{"compound": "Ti2WRh intermetallic", "space_group": "P4/mmm", "method": "LDA", "density of states within about 0.2 eV of the Fermi level [states/eV per atom]": 0.701, "mean Fermi velocity [10⁵ m/s]": 3.742}
{"compound": "indium antimonide InSb", "space_group": "P42/mnm", "system": "(001) facet, thickness t = 11.6 Å", "method": "PET-OMAD-S (machine-learned potential)", "surface energy [J/m2]": 0.39}
{"compound": "Ga3AlB4N8", "space_group": "P3m1", "method": "PBEsol", "calculated widest gap near the Fermi level [eV]": 2.922, "calculated gap between filled and empty levels [eV]": 2.922}
{"compound": "zinc vanadium oxide ZnV2O4", "space_group": "R3m", "system": "neutral vacant oxygen site (site 2 of 4), periodic cell with 28 atoms", "method": "r2SCAN", "mean outward shift of the defect site's first shell of neighbours [Å]": -0.050, "largest shift of a host atom [Å]": 0.068}
{"compound": "copper zinc tin sulfide Cu2ZnSnS4", "space_group": "P-42c", "system": "neutral sulfur antisite on the tin site, 32-atom supercell, elemental reference states", "method": "PBEsol+D3(BJ)", "remark": "doubtful: it includes the strain energy of another functional's geometry", "formation energy [eV]": 2.96}
{"compound": "Zr4GaPN2", "space_group": "P-6m2", "system": "neutral Ga-on-N antisite, 32-atom cell", "method": "r2SCAN-L", "density of states within about 0.4 eV of the Fermi level [states/eV per atom]": 0.300}
{"compound": "CaMgP2Se6", "space_group": "R3", "method": "r2SCAN+D3(BJ)", "hole mass (harmonic mean over directions) [m_e]": 1.176}
{"compound": "BaSr2CaSb2O", "space_group": "I4mm", "method": "r2SCAN", "bulk modulus [GPa]": 37}
{"compound": "indium arsenide InAs", "system": "carbon on the arsenic site, 1 in every 16 substituted", "method": "r2SCAN", "lattice constant a [Å]": 6.038, "mean distance from the doped site to its 4 nearest neighbours [Å]": 2.223, "change in volume per atom [%]": -3.431}
{"compound": "HfZrIBr3Cl2", "space_group": "P1", "method": "LDA", "remark": "doubtful: it includes the strain energy of another functional's geometry", "energy of mixing from HfZrI4Cl2 and HfZrBr4Cl2 in the C2 structure [meV/atom]": 5.976}
{"compound": "double perovskite Ba2ZnReO6", "system": "neutral vacant oxygen site, periodic cell with 40 atoms", "method": "r2SCAN", "mean outward shift of the defect site's first shell of neighbours [Å]": 0.048, "largest shift of a host atom [Å]": 0.123}
{"compound": "ScAgTe2", "space_group": "P-421m", "system": "(001) surface, 9.1 Å film", "method": "PBEsol", "surface energy [J/m2]": 0.30}
{"compound": "KInSbH", "space_group": "R3m", "method": "PET-OMat-S+D3(BJ) (machine-learned potential)", "remark": "without LO-TO splitting", "highest zone-center phonon frequency [cm-1]": 1399}
{"compound": "Y2CoZn intermetallic", "space_group": "P4/mmm", "system": "neutral vacant zinc site, periodic cell with 32 atoms", "method": "r2SCAN", "mean outward shift of the defect site's first shell of neighbours [Å]": 0.010, "largest shift of a host atom [Å]": 0.062}
{"compound": "SnGeSi4", "space_group": "P-3m1", "system": "neutral Si vacancy (site 3 of 4), 36-atom cell", "method": "r2SCAN", "mean outward shift of the defect site's first shell of neighbours [Å]": -0.438, "largest shift of a host atom [Å]": 1.140}
{"compound": "HfNi2ZnAl4 intermetallic", "space_group": "I4/mmm", "system": "titanium on the hafnium site, 1 in every 4 substituted", "method": "optB88-vdW", "remark": "doubtful: it includes the strain energy of another functional's geometry", "substitution energy [eV]": 0.21}